DFT results

hexagonal phosphorus pentoxide / r2SCAN+rVV10 / Bader partial charge averaged over P sites: 3.83 e / Bader partial charge averaged over O sites: -1.53 e
La2NaSbO6 (space group R-3, no. 148) / r²SCAN / Bader partial charge averaged over Na sites: 0.87 e / Bader partial charge averaged over La sites: 2.16 e / Bader partial charge averaged over Sb sites: 3.03 e / Bader partial charge averaged over O sites: -1.37 e
KBaYB2O6 (space group R3m, no. 160) / r²SCAN / Bader partial charge averaged over K sites: 0.84 e / Bader partial charge averaged over Ba sites: 1.62 e / Bader partial charge averaged over Y sites: 2.28 e / Bader partial charge averaged over B sites: 2.40 e / Bader partial charge averaged over O sites: -1.59 e
Sn4Gd5 (space group Pnma, no. 62) / r²SCAN / Bader partial charge averaged over Gd sites: 1.34 e / Bader partial charge averaged over Sn sites: -1.67 e
Sn3AgPd12 (space group P4/mmm, no. 123) / r²SCAN / Bader partial charge averaged over Pd sites: -0.23 e / Bader partial charge averaged over Ag sites: 0.15 e / Bader partial charge averaged over Sn sites: 0.89 e
Rh2FeZr3 (space group P4/mmm, no. 123) / r²SCAN / Bader partial charge averaged over Zr sites: 1.45 e / Bader partial charge averaged over Fe sites: -1.20 e / Bader partial charge averaged over Rh sites: -1.57 e
AgCs2I3 (space group Pnma, no. 62) / r2SCAN+rVV10 / Bader partial charge averaged over Cs sites: 0.81 e / Bader partial charge averaged over Ag sites: 0.30 e / Bader partial charge averaged over I sites: -0.64 e
Sn4AgIr3Ba2 (space group P-4m2, no. 115) / r²SCAN / Bader partial charge averaged over Ba sites: 1.29 e / Bader partial charge averaged over Ir sites: -1.27 e / Bader partial charge averaged over Ag sites: -0.33 e / Bader partial charge averaged over Sn sites: 0.39 e
RhBiBa2O6 (space group Fm-3m, no. 225) / r²SCAN / Bader partial charge averaged over Ba sites: 1.60 e / Bader partial charge averaged over Bi sites: 2.05 e / Bader partial charge averaged over Rh sites: 1.76 e / Bader partial charge averaged over O sites: -1.17 e
CuPt6Pd (space group P4/mmm, no. 123) / r²SCAN / Bader partial charge averaged over Pd sites: 0.18 e / Bader partial charge averaged over Pt sites: -0.11 e / Bader partial charge averaged over Cu sites: 0.50 e
orthorhombic perovskite strontium hafnate (space group Pnma, no. 62) / r²SCAN / Bader partial charge averaged over Sr sites: 1.62 e / Bader partial charge averaged over Hf sites: 2.68 e / Bader partial charge averaged over O sites: -1.43 e
MoCr4Al (space group F-43m) / r²SCAN / Bader partial charge averaged over Mo sites: -0.17 e / Bader partial charge averaged over Cr sites: -0.26 e / Bader partial charge averaged over Al sites: 1.19 e
ZnAuAg2Ca4 (space group R-3m, no. 166) / r²SCAN / Bader partial charge averaged over Ca sites: 1.34 e / Bader partial charge averaged over Ag sites: -1.28 e / Bader partial charge averaged over Au sites: -1.65 e / Bader partial charge averaged over Zn sites: -1.15 e
La3MgAl (space group Cmcm) / r²SCAN / Bader partial charge averaged over La sites: 0.64 e / Bader partial charge averaged over Mg sites: -0.22 e / Bader partial charge averaged over Al sites: -1.71 e
Cs3SrCd2Br9 (space group P-3m1) / r2SCAN+rVV10 / Bader partial charge averaged over Cs sites: 0.87 e / Bader partial charge averaged over Sr sites: 1.56 e / Bader partial charge averaged over Cd sites: 1.11 e / Bader partial charge averaged over Br sites: -0.71 e
Nb2La2O5Se2 (space group I4/mmm, no. 139) / r²SCAN / Bader partial charge averaged over La sites: 1.95 e / Bader partial charge averaged over Nb sites: 2.44 e / Bader partial charge averaged over O sites: -1.27 e / Bader partial charge averaged over Se sites: -1.22 e
C14H12N2O5S (space group P21) / r2SCAN+rVV10 / Bader partial charge averaged over C sites: 0.10 e / Bader partial charge averaged over H sites: 0.12 e / Bader partial charge averaged over O sites: -0.99 e / Bader partial charge averaged over N sites: -0.51 e / Bader partial charge averaged over S sites: 3.12 e
SrS2O7 (space group P-1) / r²SCAN / Bader partial charge averaged over Sr sites: 1.76 e / Bader partial charge averaged over S sites: 4.02 e / Bader partial charge averaged over O sites: -1.40 e
Sr3PtGa3 (space group C2/m) / r²SCAN / Bader partial charge averaged over Sr sites: 1.32 e / Bader partial charge averaged over Pt sites: -1.62 e / Bader partial charge averaged over Ga sites: -0.78 e
Ni2FeY (space group P6_3/mmc, no. 194) / r²SCAN / Bader partial charge averaged over Y sites: 1.69 e / Bader partial charge averaged over Fe sites: 0.02 e / Bader partial charge averaged over Ni sites: -0.86 e
titanium trifluoride (TiF3) (space group C2/c, no. 15) / r2SCAN+U / Bader partial charge averaged over Ti sites: 2.25 e / Bader partial charge averaged over F sites: -0.75 e
C4H6CuN6S2 (space group P2_1/c, no. 14) / r2SCAN+rVV10 / Bader partial charge averaged over Cu sites: 0.87 e / Bader partial charge averaged over C sites: 0.82 e / Bader partial charge averaged over N sites: -0.96 e / Bader partial charge averaged over H sites: 0.36 e / Bader partial charge averaged over S sites: -0.26 e
GaAu2Ca (space group P6_3/mmc, no. 194) / r²SCAN / Bader partial charge averaged over Ca sites: 1.45 e / Bader partial charge averaged over Au sites: -0.93 e / Bader partial charge averaged over Ga sites: 0.40 e
Y6Co2Au (space group Immm) / r²SCAN / Bader partial charge averaged over Y sites: 1.09 e / Bader partial charge averaged over Co sites: -1.95 e / Bader partial charge averaged over Au sites: -2.68 e
RhLiNa2H4 (space group Cmcm, no. 63) / r²SCAN / Bader partial charge averaged over Na sites: 0.82 e / Bader partial charge averaged over Li sites: 0.88 e / Bader partial charge averaged over Rh sites: -0.51 e / Bader partial charge averaged over H sites: -0.50 e
HfCu2Te2Se (space group C2/m, no. 12) / r²SCAN / Bader partial charge averaged over Cu sites: 0.21 e / Bader partial charge averaged over Hf sites: 1.82 e / Bader partial charge averaged over Te sites: -0.74 e / Bader partial charge averaged over Se sites: -0.76 e
Rh5CrV2 (space group Pbam, no. 55) / r²SCAN / Bader partial charge averaged over V sites: 1.22 e / Bader partial charge averaged over Cr sites: 0.82 e / Bader partial charge averaged over Rh sites: -0.65 e
Pt3VLa2Ge4 (space group P-4m2, no. 115) / r²SCAN / Bader partial charge averaged over La sites: 1.62 e / Bader partial charge averaged over V sites: 0.89 e / Bader partial charge averaged over Pt sites: -1.29 e / Bader partial charge averaged over Ge sites: -0.06 e
AuPt8Ni2 (space group C2/m, no. 12) / r²SCAN / Bader partial charge averaged over Ni sites: 0.56 e / Bader partial charge averaged over Pt sites: -0.14 e / Bader partial charge averaged over Au sites: 0.01 e
PdCdK2F6 (space group Fm-3m, no. 225) / r²SCAN / Bader partial charge averaged over K sites: 0.91 e / Bader partial charge averaged over Cd sites: 1.50 e / Bader partial charge averaged over Pd sites: 1.30 e / Bader partial charge averaged over F sites: -0.77 e
PtPdYSi2 (space group P4/nmm, no. 129) / r²SCAN / Bader partial charge averaged over Y sites: 1.80 e / Bader partial charge averaged over Pd sites: -0.87 e / Bader partial charge averaged over Pt sites: -2.40 e / Bader partial charge averaged over Si sites: 0.74 e
Sc2FeC2 (space group Pnma) / r²SCAN / Bader partial charge averaged over Sc sites: 1.63 e / Bader partial charge averaged over Fe sites: 0.15 e / Bader partial charge averaged over C sites: -1.71 e